1. Zr(NMe2)4 adsorbed on fluorinated monoclinic HfO2(001), with 7.6 bridging F per nm², coverage 0.95 per nm², intact: r2SCAN+rVV10 (remark: one of several forms of this termination; the surface is metastable, as it has a lower form) net Bader charge of the adsorbate 0.27 e, change in vacuum level on adsorption -1.16 eV
2. Σ11 (441)/(-2-25)[1-10] asymmetric tilt grain boundary in rock-salt MgO: HSE06 (remark: not checked against measurements) γ_GB 2.591 J/m2
3. NiAl [Pm3̄m], vacancy-assisted Pd migration, on Al's site, paired with a vacancy of Al: r2SCAN (remark: this method missed its lab check; an upper bound) activation energy of diffusion at a fixed vacancy concentration 2.09 eV
4. ZrO₂ in the tetragonal P42/nmc structure with Y replacing 6.25% of the cations and F replacing 3.12% of the anions, stress-free, one quasi-random Zr30Y2O62F2 cell: r2SCAN+rVV10 cell volume normalised by the number of cation sites 33.96 Å^3
5. substitutional N at the O site in low-density amorphous InGaZnO₄ (ρ = 4.75 g/cm³), at an O site originally bonded to Ga at 1.82 Å, In at 2.07 Å, In at 2.17 Å, Fermi level at the conduction band minimum, against ½N2 and ½O2: r2SCAN (remark: a learned potential made the glass; not checked against measurements, and a related check on crystals missed; a single hole may be bound too weakly; one site in one model) defect formation energy, q = 0 4.66 eV
6. polar o-phase (Pca21) ZrO₂ (101) film with 8 layers of metal ions and vacuum on both sides, polar axis c, with 3 H2O taken up on each face and 1 × (H⁺ taken off on the positive face and H⁺ added on the negative face) per 37 Å² cell: r2SCAN+rVV10 (remark: not checked against measurements) distance between cation planes 7 and 8, counting from the positively polarised side 1.800 angstrom
7. C₆H₆-covered Si-terminated C54-TiSi₂(111), 1.82 nm² cell: r2SCAN+rVV10//rev-vdW-DF2 (remark: not checked against measurements) average adsorption energy per adsorbate at a coverage of 0.6 nm⁻² (negative if bound) -0.49 eV, average adsorption energy per adsorbate at a coverage of 1.1 nm⁻² (negative if bound) -0.49 eV, average adsorption energy per adsorbate at a coverage of 1.7 nm⁻² (negative if bound) -0.50 eV, average adsorption energy per adsorbate at a coverage of 2.2 nm⁻² (negative if bound) -0.52 eV, average adsorption energy per adsorbate at a coverage of 3.3 nm⁻² (negative if bound) -0.29 eV
8. CH₂CO(ads) → CH₂(ads) + CO(ads) on Ir(111): harmonic transition-state theory on optB88-vdW//rev-vdW-DF2 (remark: the same calculation in rev-vdW-DF2 missed its lab check on barriers) log₁₀ of the forward rate constant k_f (s⁻¹) at 200 °C 9.2, log₁₀ of the forward rate constant k_f (s⁻¹) at 300 °C 10.1, log₁₀ of the forward rate constant k_f (s⁻¹) at 400 °C 10.7, log10 k_b (s⁻¹ per site, unit coverages) at 300 °C 0.9, log10 of the fraction of gas-phase collisions with the surface that lead to reaction at 300 °C 0.0